Computed values

cesium lithium lanthanum iodide (CsLi2LaI6) (R3) | PET-OMAD-S (machine-learned potential) | maximum phonon frequency at Γ (simulation cell) 216.5 1/cm
SnSeS (I212121) | PBEsol | maximum phonon frequency at Γ (simulation cell) 326.8 1/cm | ΔH_mix relative to SnSe2 (I-42d) and SnS2 (I-42d) 1.892 meV per atom
NiPdIn4 intermetallic (P4/mmm) | PBEsol | maximum phonon frequency at Γ (simulation cell) 188.4 1/cm | ΔH_mix relative to PdIn2 (Fm-3m) and NiIn2 (Fm-3m) 2.311 meV per atom
ordered Ge0.25Si0.75 (C2/m) | HSE06 | maximum phonon frequency at Γ (simulation cell) 516.2 1/cm
PbBa2SiSe6 (C2) | PET-MAD-S 1.6 (machine-learned potential) | maximum phonon frequency at Γ (simulation cell) 457.5 1/cm
CaC2N2Se2 (C2/c) | r²SCAN | maximum phonon frequency at Γ (simulation cell) 2072 1/cm
GaCuSSe (I212121) | Hartree-Fock | maximum phonon frequency at Γ (simulation cell) 361.1 1/cm
barium zirconium tin oxide (Ba2ZrSnO6) (Fm-3m) | WC | maximum phonon frequency at Γ (simulation cell) 770.9 1/cm
Mg4PdAu3Al2 intermetallic (C2) | EAM (force field) (remark: doubtful: it relaxed to a cell whose proportions differ from the given one's by over 8%) | maximum phonon frequency at Γ (simulation cell) 283.1 1/cm | ΔH_mix relative to Mg2Pd2Al (Immm) and Mg2Au2Al (Immm) -1.634 meV per atom
ordered Sr0.5Ca0.5Br2 (P2/m) | rVV10 | maximum phonon frequency at Γ (simulation cell) 214.0 1/cm
strontium magnesium cobalt oxide (Sr3MgCo2O6) (C2) | r²SCAN (remark: not the ground state) | maximum phonon frequency at Γ (simulation cell) 654.7 1/cm | largest on-site spin moment 2.429 μB | ΔH_mix relative to SrMgO2 (P3121) and SrCoO2 (P3121) -4.131 meV per atom
titanium selenide (TiSe3) (P21/m) | r2SCAN+D3(BJ) | maximum phonon frequency at Γ (simulation cell) 338.5 1/cm
NiPt2Co intermetallic (P4/mmm) | EAM (force field) | maximum phonon frequency at Γ (simulation cell) 245.1 1/cm
barium strontium lead oxide (BaSrPb2O6) (I-42m) | LDA | maximum phonon frequency at Γ (simulation cell) 619.5 1/cm
manganese mercury telluride (Mn3HgTe4) (P1), ε = +3% along [010], all other strain components zero | PET-OMat-S (machine-learned potential) | maximum phonon frequency at Γ (simulation cell) 172.6 1/cm
InVO4 (I41/a) | r²SCAN | maximum phonon frequency at Γ (simulation cell) 832.8 1/cm